When NiAs-type RhBi [P63/mmc] is calculated with r²SCAN, the lowest zone-centre optic mode frequency (negative when imaginary) is 97.21 1/cm. When PtNi5 [P-6m2] (under biaxial strain of +1.5% in the (0001) plane) is calculated with HSE06, the calculated VBM–CBM gap is 0.00 eV. When SrAgSn [Imm2] is calculated with HSEsol, the calculated VBM–CBM gap is 0.00 eV. We ran MACE-MPA-0 (machine-learned potential) on NiInSn [I4/mmm] (remark: without LO-TO splitting) and found that its highest optical phonon frequency at Γ is 167 1/cm. We ran PBEsol on CaZrCl6 [Fm-3m] and found that its static dielectric constant κ is 9.2. When Ca8SnGeP2 [I4/mmm] is calculated with MS-PBEl, the mean density of states in a window of roughly ±0.4 eV centred on EF is 0.368 states/eV per atom. When CdGe2Sn3Se6 [C2/m] is calculated with r²SCAN, the theoretical density is 5.969 g/cm³, the nearest-neighbor distance averaged over all atoms is 2.782 Å, the length of lattice vector a is 13.02 Å, the unit-cell parameter b is 5.847 Å, the lattice parameter c is 8.346 Å and the conventional unit-cell parameter β is 107.8 degrees. When AlGaPSb [Pmc2_1] is calculated with HSE06, the volume per atom is 24.5 Å³/atom. When AlBP2 [Pmn2_1] (under uniaxial strain of +1.5% in the [100] direction) is calculated with LDA, the calculated VBM–CBM gap is 0.57 eV. We ran PBEsol on Eu2Bi3 [Immm] and found that its magnetic moment is 2.73 μB per atom. We ran PBEsol on Ir2CuZn [C2/m] and found that its lowest zone-centre optic mode frequency (negative when imaginary) is 105.1 1/cm. When Sr3Sn2O7 [Cmmm] is calculated with r²SCAN, the formation energy from the elements is -2.43 eV per atom.